DFT results

Formula & Symmetry & Functional & Result \\
\hline
LiNiTe2 & R-3m & DFT-r2SCAN & crystallographic density D$_{x}$ 6.179 g/cm3; nearest-neighbor distance averaged over all atoms 2.709 Å; a 3.806 Å; mean bond length between the Li site and its 6 nearest neighbours 2.980 Å \\
MgCdO2 & Pmmn & HSEsol & calculated lowest direct bandgap 3.009 eV \\